Calculated properties

Task: estimate the r2SCAN result for BaSrLa2F10 [I4/mmm].
Answer: hole mass (harmonic mean over directions) 2.973 m_e